hexagonal TaB2; GGA-PBE; C33: 441 GPa; C44: 208 GPa; C66: 227 GPa
hP12-WB2 (P63/mmc); vdW-DF3-opt2; C33: 686 GPa; C44: 223 GPa; C66: 225 GPa
YbP (Fm-3m); r2SCAN+D4; C33: 187 GPa; C44: 23.5 GPa; C66: 23.5 GPa [measured: C44 62 GPa (NaCl structure, single crystal, Brillouin scattering)]
orthorhombic ZnSb (Pbca); r2SCAN+D3; C33: 106 GPa; C44: 23.0 GPa; C66: 39.3 GPa
hexagonal close-packed Mg; BEEF-vdW; C33: 61.5 GPa; C44: 17.3 GPa; C66: 17.9 GPa [measured: C33 61.7 GPa (hcp, single crystal, 298 K), C44 16.42 GPa (single crystal, 298 K, adiabatic, ultrasonic pulse), C66 17 GPa (single crystal)]
CaZn2 intermetallic (Imma); r²SCAN; C33: 73.6 GPa; C44: 24.2 GPa; C66: 18.0 GPa
half-Heusler GdPdBi; DFT-LDA; C33: 153 GPa; C44: 42.1 GPa; C66: 42.1 GPa
diopside (CaMgSi2O6) (C2/c); PBE0; C33: 276 GPa; C44: 80.2 GPa; C66: 69.9 GPa